Simulation summary

Compound	Symmetry	System	Theory	Remark	Result
aqueous-phase association [Hf(OH)4(H2O)2] + HNO2 ⇌ [Hf(NO2)(OH)3(H2O)3]	-	ligand, in any protonation state: nitrite	ωB97M-V/SMD//B3LYP-D4 with 12 explicit outer waters	not checked against measurements, and ωB97M-V/SMD's mean absolute error on binding constants is 1.8 log units	logarithm of the equilibrium constant (log_10 K) at 25 °C 2.2; standard Gibbs free energy change for the reaction at 25 °C -12.6 kJ/mol
gas-phase dissociative electron attachment e⁻ + 1-C6H12 → CH3CH2CH2CHCHCH2⁻ + H	-	parent molecule: 1-hexene	CCSD(T)//ωB97X-D3(BJ)	not checked against measurements	0 K thermochemical threshold energy 3.07 eV
gas-phase dissociation WCl5(OEt) → WCl4(OEt) + Cl	-	-	ωB97M-V//ωB97X-D3(BJ)	not checked against measurements; far from the other functionals	bond strength (BDE, 0 K) 2.07 eV
[SiF4(OH)2]²⁻(aq)	-	octahedral, spin multiplicity 1	ωB97M-V/SMD//B3LYP-D4 with 12 explicit outer waters	-	total charge on the outer waters from IAO population analysis -0.46 e
gaseous SiF2BrI⁺	-	doublet, cation of: bromodifluoroiodosilane	ωB97X-D3(BJ)	-	F-Si-I bond angle 111 °
a-InGaZnO4 at a low density of 4.75 g/cm³	-	24 Ga atoms, pristine, quenched model 6	r²SCAN	not checked against measurements; a learned potential made the glass	std dev of initial-state ΔBE(Ga 1s) over atomic sites 0.27 eV; lowest Ga 1s binding energy relative to the mean over Ga atoms (initial state) -0.48 eV; maximum initial-state Ga 1s binding-energy shift relative to the mean over these atoms 0.62 eV
rock-salt ZrN	Fm-3m	vacancy of N	GGA-PBEsol	not checked against measurements	change in defect formation energy at -1.5% volumetric strain under hydrostatic deformation 3 meV; change in defect formation energy at +1.5% volumetric strain under hydrostatic deformation -10 meV; change in defect formation energy at -2% biaxial strain in the (001) plane -47 meV; change in defect formation energy at +2% biaxial strain in the (001) plane -62 meV; change in defect formation energy at -1% strain under uniaxial stress along [100] -5 meV; change in defect formation energy at +1% strain under uniaxial stress along [100] -11 meV
α-Al2O3	-	Zn_Al defect, most stable configuration of each charge state	HSE	the supercell may bias an open shell's anisotropy; not checked against measurements	lowest principal elastic dipole moment at charge 0 (positive sign: defect expands the lattice) 4.5 eV; intermediate principal elastic dipole component, charge 0 (sign convention: positive = expansive) 7.6 eV; largest eigenvalue of the defect force-dipole tensor at charge 0 (positive when the defect expands the lattice) 9.5 eV
non-crystalline In-Zn oxide of metal composition In:Zn = 5:1	-	Zn atom (neighbours O at 1.90, 2.00, 2.07 and 2.07 Å; nearest metal In at 2.87 Å; 2.81 Å from the defect) at interstitial H (charge 0; as H on metal; nearest metals Zn at 1.9 Å, Zn at 2.8 Å, Zn at 3.0 Å, In at 3.0 Å and In at 3.1 Å)	r²SCAN	a learned potential made the glass; the isotropic part lacks core polarization; this form is never the stable one in HSE06	isotropic HFCC of ⁶⁷Zn -6.9 MHz; ⁶⁷Zn hyperfine principal value (smallest in magnitude) -6.7 MHz; ⁶⁷Zn hyperfine tensor eigenvalue of second-largest magnitude -6.9 MHz; largest-magnitude principal component of the zinc-67 hyperfine interaction -7.0 MHz
β-Si3N4	-	Au_Si defect, chemical potentials referenced to the elemental phases	HSE	not checked against measurements	defect formation energy at the valence band maximum (q = -3) 18.08 eV
YCd3	Fm-3m, #225	DFT-r2SCAN optimised crystal structure	r²SCAN+SOC	-	ρλ at constant λ 15.5 ×10⁻¹⁶ Ω m²
an N vacancy near the interface of Al2O3 on GaN(0001)	-	1.5 Å into the GaN from interface 1, the Ga face, (0001), of GaN against Al2O3, at a site bonded to 4 Ga	HISS	one site in one model; the defect moves or rebonds away from this site; includes a wider rearrangement of the stack; not converged with the cell's size; the same calculation in HSE06 missed its lab check	thermodynamic charge-state transition energy (+3/+1) from the valence band top of GaN 1.91 eV
shorted thin-film capacitor of wurtzite-structured GaN(0001) with C-terminated TiC(111) as top and bottom electrodes	-	thickness 8 cation planes, NaCl-type TiC strained to the film, monodomain	HSE06 band edges on the r²SCAN+rVV10 line-up	this method missed its lab check; an interface reacted; a band edge is near the Fermi level in r2SCAN+rVV10, so carriers may spill into the film; in GaN, electron barriers came out too high and hole barriers too low	EC − EF at the interface that the polarisation points away from 0.66 eV; n-type SBH (polarization into the interface) 2.31 eV; hole Schottky barrier height with polarization pointing away from the interface 2.56 eV; hole injection barrier at the electrode to which the polarization points 0.90 eV
perovskite compound KNbO3	-	(001) film, biaxial ε∥ = +2%, SG Amm2, pc axes a ≤ b	DFT-LDA	not checked against measurements	average polar displacement of Nb along a 0.142 Å; site-averaged Nb polar displacement δb 0.142 Å; polar displacement parallel to c averaged over niobium sites 0.000 Å
polar orthorhombic (Pca21) ZrO2 with Yb on 6.25% of the cation sites and compensating vacancies on 1.56% of the O sites	-	stress-free, one quasi-random Zr30Yb2O63 cell, uniform polarization reversal with the polar and spacer layers swapping roles	r²SCAN	not checked against measurements	ferroelectric switching barrier 32.9 meV per formula unit; ΔE between final and initial polarization states, E_final − E_initial, with dopants kept on their original sites 13.9 meV per formula unit; ½ΔP on switching, c-axis component 46.3 μC cm⁻²
gaseous Sc(OMe)	-	name: methoxoscandium	ωB97M-V//ωB97X-D3(BJ)	not a one-electron transition, so may not be a spectrum's first strong band	Sc 4s AO contribution to the ionized MO (vertical ionization) 80 %; Sc 3d AO contribution to the ionized MO (vertical ionization) 13 %; hole-orbital weight outside the occupied free-atom shells (vertical ionization) 7 %; rms radius of the hole orbital for vertical ionization 2.0 Å
wurtzite-phase GaN(0001) layer between two aluminum (111) contacts held at the same potential	-	8 cation planes thick, fcc Al strained to fit the film, single domain	RPBE on r²SCAN+rVV10 geometries	the same calculation in r2SCAN+rVV10 missed its lab check; an electrode reconstructed; an interface reacted; sensitive to the k-mesh; includes any change in the interface's bonding	change in electron Schottky barrier height on polarization reversal (P away from minus toward the electrode) -0.16 eV
polar orthorhombic HfO2 with Ce substituting for 6.25% of the cations	-	(111) epitaxial film, biaxial strain of 0%, alloy modelled by one Hf30Ce2O64 SQS, spatially uniform switching via a tetragonal structure	HSE06 on r²SCAN+rVV10 geometries	not checked against measurements	ferroelectric switching barrier 69.0 meV per formula unit
rutile MgF2	-	H_i defect	DD-RSH-CAM	the host's gap may be too wide; this method missed its lab check	E(+1/-1) - E_VBM 10.18 eV; E_CBM - E(+1/-1) 4.03 eV
non-crystalline In–Ga–Zn oxide with [In]:[Ga]:[Zn] = 3:1:2	-	96 O atoms, pristine, quenched model 6	r²SCAN	not checked against measurements; a learned potential made the glass	std dev of initial-state ΔBE(O 1s) over atomic sites 0.34 eV; lowest O 1s binding energy relative to the mean over O atoms (initial state) -0.92 eV; maximum initial-state O 1s binding-energy shift relative to the mean over these atoms 1.00 eV
gas-phase ligand exchange between SiH3N(CH3)2 and Zn(C2H5)2 to give SiH2(CH2CH3)(N(CH3)2) and ZnH(C2H5)	-	-	transition-state theory with Eckart tunneling on ωB97M-V//ωB97X-D3(BJ)	not checked against measurements	decadic logarithm of the fraction of reactive collisions in the infinite-pressure limit at 100 °C -19.3; decadic logarithm of the fraction of reactive collisions in the infinite-pressure limit at 200 °C -16.7; decadic logarithm of the fraction of reactive collisions in the infinite-pressure limit at 300 °C -15.1; decadic logarithm of the fraction of reactive collisions in the infinite-pressure limit at 400 °C -13.9
polar o-phase (Pca21) Hf0.5Zr0.5O2 (111) layer between two grounded Pt (111) contacts	-	6 cation planes thick, ordered alloy, fcc Pt strained to fit the film, abrupt single-domain model, polarization counted from cubic fluorite, polarized from bottom to top, with one O vacancy in the outermost layer at the top interface, one per 45 Å², neutral cell	r²SCAN+rVV10	not checked against measurements; an electrode reconstructed	vacancy formation energy E_f (O2 reference at 0 K, no correction) 2.88 eV; electron donation from the defect to the bottom electrode (BE) atoms by Bader partitioning 0.00; net electrons gained by the top electrode's host atoms from the defect (QTAIM) 0.92
diamond (C)	-	Sc_C defect, most stable configuration of each charge state	HSE	the spin is unsure	algebraically smallest eigenvalue of Pij, the elastic dipole tensor, in the +1 charge state with EF at the valence-band edge (positive if the crystal expands) 25.4 eV; elastic dipole P_mid (intermediate eigenvalue, positive for outward expansion of the crystal), charge +1, EF = VBM 33.2 eV; highest principal component of the elastic dipole tensor, P_max (charge state +1, Fermi level at the valence band maximum, positive for expansion of the host) 52.6 eV
amorphous HfO2 with 6.7 OH per nm²	-	AsH3 adsorbed, 1.19 nm² cell	transition-state theory on optB88-vdW//r²SCAN+rVV10	not checked against measurements; one patch of a glass that a learned potential made	Arrhenius activation energy of molecular desorption at 250 °C 0.42 eV; log10 of the molecular desorption rate constant in s⁻¹ at 150 °C 9.7; log10 of the molecular desorption rate constant in s⁻¹ at 250 °C 10.6; log10 of the molecular desorption rate constant in s⁻¹ at 350 °C 11.3; log10 of the molecular desorption rate constant in s⁻¹ at 450 °C 11.7
a Si dangling bond (backed by three O) near the interface of SiO2 on Si0.75Ge0.25(110) strained to Si	-	4.3 Å into the amorphous SiO2 from interface 2, total charge 0, reaction: Si• + H2 → Si-H + H	HISS	one path at one site in one model; the reactants have a lower arrangement; the products have a lower arrangement; the same calculation in HSE06 missed its lab check	energy change of the reaction (products minus reactants) 0.09 eV
gaseous ScCp3	-	name: tris(cyclopentadienyl)scandium	r²SCAN-D4//ωB97X-D3(BJ)	not checked against measurements	ionisation energy (vertical) 6.52 eV; ionization energy (adiabatic) 6.43 eV; vertical electron affinity 0.38 eV; EA_adiab 0.67 eV; anion vertical electron detachment energy (VEDE) 0.64 eV
Mg-doped wurtzite ZnO with Mg on 4.17% of cation sites	-	fully relaxed, one Zn46Mg2O48 SQS, uniform switching through the layered hexagonal (P6_3/mmc) structure	r²SCAN+rVV10	not checked against measurements	ferroelectric switching barrier 99.9 meV per formula unit; ΔE between final and initial polarization states, E_final − E_initial, with dopants kept on their original sites 0.0 meV per formula unit
tetragonal BaTiO3	P4mm	Cu on Ba's site	G0W0@r²SCAN + r²SCAN relaxation energies	the perfect host is probably unstable at 0 K; less sure for a partly filled d or f shell; the host's gap is unsure; a doubtful quasiparticle; not converged with the cell's size; not checked against measurements	E(0/-1) - E_VBM 3.14 eV
hydroxylated α-cristobalite SiO2(101) (single silanols, 4.9 OH/nm²)	-	Hf atom (in ClH2HfO2; bonded to 2 O and Cl, and to 2 O of the surface) of the adsorbed product of the step O-HfCl2(OH)* + H2O → O-HfCl(OH)2* + HCl (earlier: HfCl4 binds at O-H and loses Cl as HCl, then H2O replaces the grafted group's Cl with OH, releasing HCl), surface coverage 0.61 nm⁻²	r²SCAN ΔSCF on r²SCAN+rVV10 geometries	not checked against measurements; the product may have lower forms; less sure for a transition metal in a compound	EB(Hf 4f7/2) − EB(Hf 4f7/2 of Hf bonded to 4 Cl in gas-phase HfCl4) -1.15 eV; initial-state contribution to the Hf 4f7/2 core-level shift relative to Hf bonded to 4 Cl in gas-phase HfCl4 -0.92 eV; screening term in ΔEB(Hf 4f7/2) relative to Hf bound to 4 Cl in HfCl4(g) -0.23 eV
HF-assisted hydrolysis of the Si–O bond in the SiO2 cluster model Si(OH)2F-OSiH3 in aqueous solution	-	3 additional explicit water molecules, 1 M etchant, associative mechanism	LC-ωPBE-D3(BJ)/SMD//B3LYP-D4	this method missed its lab check	Gibbs free energy of activation ΔG‡ at 25 °C for the greatest climb from the reactants or any previously reached minimum 66.1 kJ/mol; base-10 logarithm of the per-bond Eyring rate in s⁻¹ at 25 °C and an etchant concentration of 1 mol L⁻¹ 1.2
ZnO	-	Mg_i diffusion, path: the lowest for long-range travel within one plane, charge +2	HSE	a rival form or path lies close; not checked against measurements	ΔVm (> 0 if the migration barrier rises under compression) 2.0 Å3; strain derivative of the migration barrier for biaxial strain in the (001) plane (tensile positive) -10 meV/%; minimum strain derivative of the migration barrier over orientations, uniaxial stress along [100] (tensile strain positive) -15 meV/%; (∂Em/∂ε)_max over orientations, uniaxial stress along [100], tension positive 13 meV/%
non-crystalline In–Ga–Zn oxide with [In]:[Ga]:[Zn] = 4:2:3	-	O atom (bonded to 3 In at 2.06 to 2.12 Å), pristine, quenched model 4	r²SCAN	such values missed their lab check; a learned potential made the glass	C_Q (e²qQ/h) of ¹⁷O 5.24 MHz; electric field gradient asymmetry parameter 0.28